compound  space group  functional  lowest zone-centre optic mode frequency (negative when imaginary) [cm-1]
orthorhombic Al3As2Sb  Imm2  MACE-MPA-0+D3(BJ) (machine-learned potential)  78.92